Simulation summary

[rev-vdW-DF2] IrPtGe (P-62m, hexagonal): density of electronic states g(E) within roughly 0.2 eV on either side of the Fermi level = 0.849 states/eV per atom
[r2SCAN+SOC] Co2Fe3 (C2/m), +2.4% biaxial strain in the (001) plane: density of electronic states g(E) within roughly 0.2 eV on either side of the Fermi level = 0.449 states/eV per atom, largest local magnetic moment (spin contribution) = 2.836 μ_B, maximum absolute local orbital moment = 0.073 μ_B
[MS1] RuPtGa2 (P4/mmm, tetragonal): density of electronic states g(E) within roughly 0.2 eV on either side of the Fermi level = 0.229 states/eV per atom
[DFT-LDA] WAs2 (C2/m, monoclinic), (010) in-plane biaxial strain of +2.4%, no out-of-plane cell relaxation: density of electronic states g(E) within roughly 0.2 eV on either side of the Fermi level = 0.445 states/eV per atom
[DFT-LDA] CaRhAg (Imma, orthorhombic): density of electronic states g(E) within roughly 0.2 eV on either side of the Fermi level = 0.754 states/eV per atom
[SOGGA] In4GaP4Bi (Imm2, orthorhombic): density of electronic states g(E) within roughly 0.2 eV on either side of the Fermi level = 0.079 states/eV per atom
[vdW-DF-cx] Au5Ag (P-6m2): density of electronic states g(E) within roughly 0.2 eV on either side of the Fermi level = 0.294 states/eV per atom
[HSE12s+SOC] NbW2RuC4 (Cmm2, orthorhombic): density of electronic states g(E) within roughly 0.2 eV on either side of the Fermi level = 0.171 states/eV per atom
[SCC-DFTB (tight binding)] Ag (Fm-3m), +0.8% uniaxial strain along [111]: density of electronic states g(E) within roughly 0.2 eV on either side of the Fermi level = 0.338 states/eV per atom, Fermi-surface average of vF = 11.66 10⁵ m/s, strain energy = 0.292 meV/atom, applied uniaxial stress (σ > 0 for tension) = 0.689 GPa
[PBEsol+SOC] ZnLa3O (Pm-3m, cubic), lattice fixed to that of MgLa3O (remark: doubtful): density of electronic states g(E) within roughly 0.2 eV on either side of the Fermi level = 0.732 states/eV per atom
[DFT (PBEsol)] CdCu4S4Se (R3m, rhombohedral): density of electronic states g(E) within roughly 0.2 eV on either side of the Fermi level = 0.755 states/eV per atom
[optB88-vdW] ScIrGa2 (Cmcm), at 1.5 GPa: density of electronic states g(E) within roughly 0.2 eV on either side of the Fermi level = 0.610 states/eV per atom